Substitutional lutetium on the tantalum site (LuTa) in trigonal tantalum boride (TaB<sub>2</sub>) in P-3m1 (1 of 18 replaced) was studied in r²SCAN+SOC, where its electronic DOS in a window of about ±0.4 eV centered on the Fermi energy equals 0.296 states/eV per atom.
Substitutional antimony on the bismuth site (SbBi) in tetragonal barium palladium bismuth phosphide (BaPd<sub>4</sub>BiP<sub>2</sub>) in P4/mmm (1 of 4 replaced) was studied in r²SCAN+SOC, where its electronic DOS in a window of about ±0.4 eV centered on the Fermi energy equals 0.585 states/eV per atom.
rhombohedral TaRe<sub>3</sub>S<sub>4</sub>Te<sub>4</sub> in R3m was studied in hybrid DFT (HSE06), where its electronic DOS in a window of about ±0.4 eV centered on the Fermi energy equals 0.279 states/eV per atom.
Within hybrid DFT (HSE06), neutral niobium on the tantalum site (NbTa) in trigonal intermetallic HfTaNb in P3m1 (27-atom simulation cell) is found to have an electronic DOS in a window of about ±0.4 eV centered on the Fermi energy of 0.998 states/eV per atom.
Within DFT (r2SCAN), Ga substituting for Zn in ZnAl3 in C2/m (1 in 9) is found to have an electronic DOS in a window of about ±0.4 eV centered on the Fermi energy of 0.344 states/eV per atom.
Cu substituting for Mn in CrMnFeGa in F-43m (1 in 8) was studied in DFT (r2SCAN), where its electronic DOS in a window of about ±0.4 eV centered on the Fermi energy equals 0.754 states/eV per atom.
Neutral silicon on the carbon site (SiC) (site 2 of 3) in trigonal Si<sub>5</sub>C<sub>3</sub> in P3m1 (32-atom simulation cell) was studied in DFT (LDA), where its electronic DOS in a window of about ±0.4 eV centered on the Fermi energy equals 0.147 states/eV per atom.
Within r²SCAN+D4, orthorhombic ordered Cd<sub>0.5</sub>Hg<sub>0.5</sub>As<sub>2</sub> in F222 is found to have an electronic DOS in a window of about ±0.4 eV centered on the Fermi energy of 0.084 states/eV per atom.
Within DFT (r2SCAN), neutral germanium on the cobalt site (GeCo) in cubic cobalt gallium germanide (Co<sub>2</sub>GaGe) in Fm-3m (32-atom simulation cell) is found to have an electronic DOS in a window of about ±0.4 eV centered on the Fermi energy of 0.313 states/eV per atom, a spin polarization near the Fermi level of 2.79 %, a total spin moment per cell of 11.68 μ_B and a maximum site-projected spin moment of 0.909 μ_B.
Substitutional antimony on the scandium site (SbSc) in tetragonal scandium zirconium sulfide (ScZrS) in P4/nmm (1 of 8 replaced) was studied in mBEEF, where its electronic DOS in a window of about ±0.4 eV centered on the Fermi energy equals 0.628 states/eV per atom.
Cd substituting for Ag (site 13 of 17) in Ag17Cu3 in P1 (1 in 34) was studied in DFT (r2SCAN), where its electronic DOS in a window of about ±0.4 eV centered on the Fermi energy equals 0.247 states/eV per atom.
Sn substituting for Te in 1T-NbTe2 in P-3m1 (5.56% Sn) was studied in optPBE-vdW (remark: doubtful: the cells may differ in a second way, such as a distortion that only some of them made, so their differences needn't come from the stated change), where its electronic DOS in a window of about ±0.4 eV centered on the Fermi energy equals 0.521 states/eV per atom.
orthorhombic intermetallic PtAg in Pmmn was studied in HSE12s, where its electronic DOS in a window of about ±0.4 eV centered on the Fermi energy equals 0.326 states/eV per atom.
A neutral missing aluminum atom (VAl) (next to 1 N) in hexagonal Al<sub>3</sub>N<sub>2</sub>As in P6<sub>3</sub>mc (48-atom simulation cell) was studied in hybrid DFT (HSE06), where its electronic DOS in a window of about ±0.4 eV centered on the Fermi energy equals 0.053 states/eV per atom.
Within rev-vdW-DF2, substitutional antimony on the selenium site (SbSe) in triclinic NbMoS<sub>3</sub>Se in P1 (1 of 6 replaced) is found to have an electronic DOS in a window of about ±0.4 eV centered on the Fermi energy of 0.444 states/eV per atom.
tetragonal intermetallic BaAuPb<sub>6</sub> in P4/mmm was studied in DFT (r2SCAN), where its electronic DOS in a window of about ±0.4 eV centered on the Fermi energy equals 0.382 states/eV per atom.
Substitutional zinc on the nickel site (ZnNi) in rhombohedral magnesium nickel arsenide (Mg<sub>2</sub>Ni<sub>3</sub>As) in R-3m (1 of 12 replaced) was studied in vdW-DF3-opt2, where its electronic DOS in a window of about ±0.4 eV centered on the Fermi energy equals 0.498 states/eV per atom.
trigonal intermetallic CoPdNi in P3m1 was studied in DFT (r2SCAN), where its electronic DOS in a window of about ±0.4 eV centered on the Fermi energy equals 0.987 states/eV per atom, its spin polarization near the Fermi level equals -67.84 % and its maximum site-projected spin moment equals 2.025 μ_B.
monoclinic intermetallic Cu<sub>2</sub>Ni<sub>5</sub> in C2/m was studied in BEEF-vdW, where its electronic DOS in a window of about ±0.4 eV centered on the Fermi energy equals 1.332 states/eV per atom, its spin polarization near the Fermi level equals -52.31 % and its maximum site-projected spin moment equals 0.529 μ_B.
Within DFT (r2SCAN), tetragonal scandium palladium antimonide (ScPd<sub>6</sub>Sb) in P4/mmm is found to have an electronic DOS in a window of about ±0.4 eV centered on the Fermi energy of 0.396 states/eV per atom.
Neutral aluminum on the zirconium site (AlZr) (site 2 of 2) in hexagonal Zr<sub>4</sub>AlC<sub>2</sub>Sb in P-6m2 (32-atom simulation cell) was studied in BEEF-vdW, where its electronic DOS in a window of about ±0.4 eV centered on the Fermi energy equals 0.439 states/eV per atom.
Within BEEF-vdW, a neutral missing sulfur atom (VS) in cubic NiAsS in P2<sub>1</sub>3 (24-atom simulation cell) is found to have an electronic DOS in a window of about ±0.4 eV centered on the Fermi energy of 0.500 states/eV per atom.
hexagonal calcium iridium oxide (Ca<sub>5</sub>Ir<sub>3</sub>O<sub>12</sub>) in P-62m was studied in MS0, where its electronic DOS in a window of about ±0.4 eV centered on the Fermi energy equals 0.475 states/eV per atom.
Within GAM, K substituting for Ca in BaCaCuBiO5 in P4mm (1 in 4) is found to have an electronic DOS in a window of about ±0.4 eV centered on the Fermi energy of 0.235 states/eV per atom, a spin polarization near the Fermi level of -6.68 % and a maximum site-projected spin moment of 0.069 μ_B.